Simulation summary

Task: estimate the DFT-PBE result for the (001) surface plane of HfTi$_2$N$_3$ (space group Immm) (18.3 Å film).
Answer: work function 3.22 eV

Task: estimate the rSCAN result for a neutral missing osmium atom in orthorhombic osmium diboride (space group Pmmn) (24-atom cell, Os-rich) (remark: doubtful: it includes the strain energy of another functional's geometry).
Answer: formation energy 3.32 eV

Q: What does DFT-PBEsol give for the (11$\bar{2}$0) surface plane of PdNi (space group R$\bar{3}$m) (8.1 Å film) (remark: doubtful: it includes the strain energy of another functional's geometry)?
A: The surface energy is 2.26 J/m².

Task: estimate the SevenNet-l3i5 (machine-learned potential) result for CoAgAs$_2$ (space group P$\bar{3}$m1) (remark: without LO-TO splitting).
Answer: highest zone-center phonon 243 cm⁻¹